freestanding (101)-oriented tetragonal Hf0.5Zr0.5O2 (P42/nmc) thin film with a thickness of 6 cation layers, Miller indices w.r.t. a = 3.6, b = 3.6, c = 5.2 Å, alternating Hf/Zr planes, clean, 1 V_O and 1 Ba_Hf per 45 Å², dopants in the outermost cation plane by one-shot HSE06 on r2SCAN+rVV10 orbitals and geometries (remark: the same calculation in r2SCAN+rVV10 missed its lab check; the doped film is only metastable; includes the doped film's leaving its phase with the dopants in the middle) -> Ba segregation energy relative to the film center, negative if favourable -1.825 eV per Ba